{"formula": "amorphous B0.7Ba0.3O1.35 on GaN", "xc": "dielectric-dependent PBE0", "remark": "a learned potential made the glass", "computed insulator band gap [eV]": 7.667}
{"formula": "amorphous Nd1O0.91N0.39 on 4H-SiC", "xc": "dielectric-dependent PBE0", "remark": "a learned potential made the glass; 4f levels left out", "computed insulator band gap [eV]": 2.816}